First-principles data

O5PSnV (#2) by r²SCAN+U => spin-spiral energy gain over the lowest collinear state 0.0 meV per magnetic atom, spin-spiral turn angle between the closest neighbors that turn, measured from collinear alignment 0.00 °, spin-spiral rotation angle per unit length 0 ° per nm
CuI2O6 (#4) by r²SCAN+U => spin-spiral energy gain over the lowest collinear state 0.0 meV per magnetic atom, spin-spiral turn angle between the closest neighbors that turn, measured from collinear alignment 0.00 °, spin-spiral rotation angle per unit length 0 ° per nm
Al4Mn (#87) by DFT-r2SCAN => spin-spiral energy gain over the lowest collinear state 17.9 meV per magnetic atom, spin-spiral period 23 Å, spin-spiral turn angle between the closest neighbors that turn, measured from collinear alignment 61 °, spin-spiral rotation angle per unit length 160 ° per nm
Cr2FeLi3O6 (#12) by r²SCAN+U => spin-spiral energy gain over the lowest collinear state 0.0 meV per magnetic atom, fractional lowering of the spin-twist energy by competing exchange 50 %, spin-spiral turn angle between the closest neighbors that turn, measured from collinear alignment 0.00 °, spin-spiral rotation angle per unit length 0 ° per nm
Na3Fe(BO3)2 (P21/c) by r²SCAN+U => spin-spiral energy gain over the lowest collinear state 0.0 meV per magnetic atom, spin-spiral turn angle between the closest neighbors that turn, measured from collinear alignment 0.00 °, spin-spiral rotation angle per unit length 0 ° per nm
perovskite CrInO3 by r²SCAN+U => spin-spiral energy gain over the lowest collinear state 0.0 meV per magnetic atom, fractional lowering of the spin-twist energy by competing exchange 0.00 %, spin-spiral turn angle between the closest neighbors that turn, measured from collinear alignment 0.00 °, spin-spiral rotation angle per unit length 0 ° per nm